The (100) surface plane of SrCu2SiS4 in I-42m, no. 121 (12.3 Å slab) was studied in r²SCAN, where its surface energy equals 0.4 J/m². The (11-20) surface plane of Ti2CAs in R-3m, no. 166 (4.8 Å slab) was studied in HSE (remark: doubtful: it includes the strain energy of another functional's geometry), where its surface energy equals 2.1 J/m². The (101) surface plane of γ-CuTi-type TiAg (8.1 Å slab) was studied in r²SCAN, where its surface energy equals 1.8 J/m². Within GGA-PBEsol, the (001) surface plane of Cu3Ti-type Cu3Sn (9.6 Å slab) is found to have a surface energy of 1.0 J/m².